First-principles data

Calculations on a surface Hf atom (bonded to H and 6 O; 1.1 Å below the adsorbate-free surface's top heavy atom) beside reacted trisilylamine (split into H8NSi3 (on Hf and O) and H (on Hf)) on clean m-HfO₂(001) (surface coverage 0.95 nm⁻²) with HSE06 ΔSCF on r2SCAN+rVV10 geometries (remark: its lab check passed, but had no case like this; the surface is metastable, as it has a lower form; its calibration, in a metal, may not carry over; other products may be lower; less sure for a transition metal in a compound) yield a core-level Hf 4f7/2 binding energy (from the vacuum level of the adsorbate-free surface, calibrated to one measured line) of 22.09 eV.